DFT results

DFT-HSE06 predicts that a neutral germanium vacancy ($\mathrm{V_{Ge}}$) (site 1 of 3) in yttrium nickel germanide (YNi$_6$Ge$_6$) (space group P-31m) (39-atom supercell) has an electronic DOS in a window of about ±0.4 eV centered on the Fermi energy of 0.382 states/eV per atom.
HSEsol gives carbon-site nitrogen ($\mathrm{N_{C}}$) in yttrium cobalt carbide (YCoC) (space group P4$_2$/mmc) (1 out of 8) an electronic DOS in a window of about ±0.4 eV centered on the Fermi energy of 0.179 states/eV per atom, a spin polarization near the Fermi level of -3.34 % and a highest spin magnetic moment among all atomic sites of 1.940 μB.
DFT (LDA) predicts that intermetallic Pt$_2$CuAl$_2$ (space group P4/mbm) has an electronic DOS in a window of about ±0.4 eV centered on the Fermi energy of 0.247 states/eV per atom.
OFR2 gives Sr2MgRhO6 (space group R-3) (remark: not the ground state; doubtful: the run may have ended in a false, metastable or unconverged electronic or spin state) an electronic DOS in a window of about ±0.4 eV centered on the Fermi energy of 0.646 states/eV per atom and a highest spin magnetic moment among all atomic sites of 0.001 μB.
DFT-HSE06 gives Ni$_6$Ag$_2$CoCu$_3$Sn$_4$ (space group Cm) an electronic DOS in a window of about ±0.4 eV centered on the Fermi energy of 0.336 states/eV per atom, a spin polarization near the Fermi level of -4.62 % and a highest spin magnetic moment among all atomic sites of 1.952 μB.
DFT-HSE06 gives a rhenium substitutional ($\mathrm{Re_{Pd}}$) in face-centered cubic Pd (1 out of 27) an electronic DOS in a window of about ±0.4 eV centered on the Fermi energy of 1.080 states/eV per atom.
DFT-r2SCAN gives lutetium-site hafnium ($\mathrm{Hf_{Lu}}$) in intermetallic LuPdSn (space group P31m) (1 out of 9) an electronic DOS in a window of about ±0.4 eV centered on the Fermi energy of 0.336 states/eV per atom.
optPBE-vdW predicts that intermetallic Sc$_4$Pt$_2$CuCd (space group C2/m) has an electronic DOS in a window of about ±0.4 eV centered on the Fermi energy of 0.697 states/eV per atom.
HSEsol gives intermetallic LaPd$_4$Zn$_7$Ga (space group Cm) (two solute atoms near each other) (remark: doubtful: the cells may differ in a second way, such as a distortion that only some of them made, so their differences needn't come from the stated change) an electronic DOS in a window of about ±0.4 eV centered on the Fermi energy of 0.373 states/eV per atom.
DFT-r2SCAN predicts that a neutral niobium vacancy ($\mathrm{V_{Nb}}$) (site 2 of 2) in ordered Ta$_{0.2}$Nb$_{0.8}$C (space group R-3m) (40-atom supercell) has an electronic DOS in a window of about ±0.4 eV centered on the Fermi energy of 0.310 states/eV per atom.
optB88-vdW predicts that L12 TiPd$_3$ has an electronic DOS in a window of about ±0.4 eV centered on the Fermi energy of 0.877 states/eV per atom.
DFT-PBEsol gives a neutral C vacancy (site 5 of 6) in Nb3WV2C6 (space group Pm) (24-atom cell) an electronic DOS in a window of about ±0.4 eV centered on the Fermi energy of 0.415 states/eV per atom.
DFT-PBEsol gives aluminum-site cadmium ($\mathrm{Cd_{Al}}$) (next to 6 Al and 6 W) in titanium tungsten aluminum carbide (Ti$_2$W$_2$AlC$_3$) (space group P-6m2) (12.5% Cd doping) an electronic DOS in a window of about ±0.4 eV centered on the Fermi energy of 0.470 states/eV per atom.
DFT (LDA) predicts that iron-site manganese ($\mathrm{Mn_{Fe}}$) in intermetallic Nb$_2$V$_3$Fe (space group R-3m) (1 out of 4) has an electronic DOS in a window of about ±0.4 eV centered on the Fermi energy of 0.995 states/eV per atom.
DFT-r2SCAN gives carbon-site selenium ($\mathrm{Se_{C}}$) (site 1 of 2) in TaNb$_2$CN$_2$ (space group P3m1) (1 out of 8) an electronic DOS in a window of about ±0.4 eV centered on the Fermi energy of 0.306 states/eV per atom.
DFT-r2SCAN predicts that La2Pd3Si3 (space group Pmmn) has an electronic DOS in a window of about ±0.4 eV centered on the Fermi energy of 0.549 states/eV per atom.
DFT-HSE06 predicts that Co substituting for Ru in Ru2GeSi (space group Fm-3m) (1 in 16) has an electronic DOS in a window of about ±0.4 eV centered on the Fermi energy of 0.161 states/eV per atom.
DFT-PBEsol gives a neutral strontium vacancy ($\mathrm{V_{Sr}}$) (6-fold site) in intermetallic Sr$_3$MgCu$_3$ (space group P2$_1$/m) (28-atom supercell) an electronic DOS in a window of about ±0.4 eV centered on the Fermi energy of 0.568 states/eV per atom.
DFT-r2SCAN gives tantalum-site bismuth ($\mathrm{Bi_{Ta}}$) (next to 2 Mo, 2 Ta and 4 W) in intermetallic Ta$_3$W$_3$Mo$_2$ (space group Amm2) (1 out of 12) an electronic DOS in a window of about ±0.4 eV centered on the Fermi energy of 0.562 states/eV per atom.
DFT-HSE06 gives intermetallic Ta$_5$WSn$_2$ (space group P-4m2) an electronic DOS in a window of about ±0.4 eV centered on the Fermi energy of 0.533 states/eV per atom.
DFT-r2SCAN gives a neutral zinc vacancy ($\mathrm{V_{Zn}}$) (site 1 of 3) in intermetallic SrMg$_2$Zn$_9$ (space group C2/m) (36-atom supercell) an electronic DOS in a window of about ±0.4 eV centered on the Fermi energy of 0.254 states/eV per atom.
DFT-r2SCAN predicts that intermetallic MoCu$_3$RuNi$_3$ (space group Pmm2) has an electronic DOS in a window of about ±0.4 eV centered on the Fermi energy of 1.083 states/eV per atom, a polycrystalline shear modulus in the Voigt-Reuss-Hill approximation of 63.26 GPa, a Hill Young's modulus E$_H$ of 172.9 GPa, a mixing energy relative to MoRu$_4$Ni$_3$ and MoCu$_4$Ni$_3$ in the Pmm2 structure of 75.26 meV atom⁻¹, a polycrystalline Poisson's ratio ν (Hill average) of 0.366 and a polycrystalline longitudinal sound velocity of 5.541 km/s.
r²SCAN+SOC predicts that Sc substituting for Zr in ZrV2Ga4 (space group I4/mmm) (1 in 4) has an electronic DOS in a window of about ±0.4 eV centered on the Fermi energy of 0.449 states/eV per atom.
DFT (LDA) predicts that zinc-site nickel ($\mathrm{Ni_{Zn}}$) in zinc carbide (ZnC) (space group P6$_3$/mmc) (25% Ni doping) has an electronic DOS in a window of about ±0.4 eV centered on the Fermi energy of 0.314 states/eV per atom.
HSE03 predicts that a neutral nitrogen vacancy ($\mathrm{Vac_{N}}$) (site 2 of 4) in vanadium molybdenum nitride (V$_3$Mo$_5$N$_8$) (space group P2/m) (32-atom supercell) has an electronic DOS in a window of about ±0.4 eV centered on the Fermi energy of 0.317 states/eV per atom.
DFT (LDA) gives 1T-PtSe$_2$ (space group P-3m1) an electronic DOS in a window of about ±0.4 eV centered on the Fermi energy of 0.264 states/eV per atom.
DFT-HSE06 gives a neutral zinc vacancy ($\mathrm{V_{Zn}}$) (site 2 of 3) in intermetallic Sr$_2$Zn$_4$InAl$_3$ (space group P-4m2) (30-atom supercell) an electronic DOS in a window of about ±0.4 eV centered on the Fermi energy of 0.348 states/eV per atom.
DFT-PBEsol predicts that barium niobium silver oxide (Ba$_2$Nb$_{13}$AgO$_{18}$) (space group Fmm2) has an electronic DOS in a window of about ±0.4 eV centered on the Fermi energy of 0.325 states/eV per atom.
r²SCAN+SOC gives strontium rhodium bismuth antimonide (Sr$_2$Rh$_4$BiSb$_3$) (space group C222) an electronic DOS in a window of about ±0.4 eV centered on the Fermi energy of 0.649 states/eV per atom.
DFT-PBEsol predicts that a neutral germanium vacancy ($\mathrm{V_{Ge}}$) in iron cobalt germanide (Fe$_4$CoGe$_2$) (space group R-3m) (28-atom supercell) has an electronic DOS in a window of about ±0.4 eV centered on the Fermi energy of 0.777 states/eV per atom, a spin polarization near the Fermi level of -0.03 % and a highest spin magnetic moment among all atomic sites of 2.305 μB.
DFT-PBEsol gives neutral antisite arsenic on the nitrogen sublattice ($\mathrm{As_{N}}$) (next to 4 Al) in Ga$_2$Al$_4$N$_3$As$_3$ (space group P3m1) (36-atom supercell) an electronic DOS in a window of about ±0.4 eV centered on the Fermi energy of 0.126 states/eV per atom.
optB88-vdW predicts that silicon-site tin ($\mathrm{Sn_{Si}}$) (site 1 of 2) in Nb$_3$WSi$_2$C$_6$ (space group P3m1) (1 out of 6) has an electronic DOS in a window of about ±0.4 eV centered on the Fermi energy of 0.441 states/eV per atom.